| Compound | Space group | Case | Functional | Remark | Result |
|---|---|---|---|---|---|
| B1 HLi | - | -1% biaxial strain in the (111) plane | GGA-PBE | - | E$_{strain}$ 0.538 meV/atom; mean in-plane normal stress in the tension-positive convention -1.117 GPa |
| high quartz (O$_2$Si) | - | +2% biaxial strain in the (10-10) plane, other dimensions held | BKS (force field) | - | E$_{strain}$ 13.08 meV/atom; mean in-plane normal stress in the tension-positive convention 7.360 GPa |
| monoclinic Br$_2$Cl$_2$GaIn | C2/m | +2% biaxial strain in the (100) plane | DFT-LDA | - | E$_{strain}$ 3.640 meV/atom; mean in-plane normal stress in the tension-positive convention 1.143 GPa |
| orthorhombic Ge$_2$NiPt | Pmc2$_1$ | +2.4% biaxial strain in the (001) plane | GGA-PBEsol | doubtful | E$_{strain}$ 9.336 meV/atom |
| monoclinic Co$_6$NiPd | Pm | -3% biaxial strain in the (001) plane | EAM (force field) | - | E$_{strain}$ 24.50 meV/atom; mean in-plane normal stress in the tension-positive convention -12.09 GPa |
| hexagonal ordered Mg$_{0.5}$Zn$_{0.5}$ | P6$_3$/mmc | -2% biaxial strain in the (0001) plane | CHGNet 0.3.0 (machine-learned potential) | - | E$_{strain}$ 2.934 meV/atom; mean in-plane normal stress in the tension-positive convention -1.355 GPa |
| orthorhombic Ag$_2$CoCu | Ama2 | +1% uniaxial strain along [010] | SevenNet-l3i5 (machine-learned potential) | - | E$_{strain}$ 0.247 meV/atom; uniaxial stress (tension positive) 0.532 GPa |
| Cr2SiO4 | Fddd | -1.5% uniaxial strain along [001] | SevenNet-l3i5 (machine-learned potential) | - | E$_{strain}$ 2.084 meV/atom; uniaxial stress (tension positive) -3.857 GPa |